| Compound | Space group | System | Functional | Result |
|---|---|---|---|---|
| Th2Sn3Bi3 | R-3m | +3% uniaxial strain along [0001], other dimensions held | r2SCAN | energy relative to the unstrained cell 7.216 meV/atom; uniaxial stress, positive in tension 2.569 GPa |
| Ge$_{2}$SbGaTe$_{5}$ | P3m1, #156 | -4.5% biaxial strain in the (0001) plane | LDA | energy relative to the unstrained cell 30.16 meV/atom; mean in-plane stress, positive in tension -4.175 GPa |